compound & theory & theoretical density [g/cc] & E$_{hull}$ (compound itself excluded from the hull) [meV atom⁻¹] & cohesive energy per atom [eV atom⁻¹] & lab value \\
\hline
rock-salt BaPo & r²SCAN+rVV10 & 6.30 & -278 & 4.20 & density = 6.3 g/cm³ (halite type) \\